Calculated properties

According to RPBE, monoclinic KO3Cl (+2.25% shear strain between [100] and [010]) has a lowest ω_opt(Γ) (< 0 if imaginary) of 33.72 1/cm, a mean clamped-ion dielectric constant of 2.041 and a n_avg (long-wavelength limit, mean over directions) of 1.429. When unstrained KO3Cl (monoclinic, P21/m) is measured, the refractive index is 1.409 (at 589 nm, lower of two listed indices).
According to PET-OMAD-S (machine-learned potential), TaWMoP3 (P-6) has a lowest ω_opt(Γ) (< 0 if imaginary) of 143.3 1/cm.
At the GGA-PBE level, A7 Sb (+2% biaxial strain in the (0001) plane) shows a lowest ω_opt(Γ) (< 0 if imaginary) of 89.89 1/cm.
At the LDA level, ordered SnS0.5Se0.5 (R-3m) (-1% biaxial strain in the (10-10) plane) shows a lowest ω_opt(Γ) (< 0 if imaginary) of -30.11 1/cm.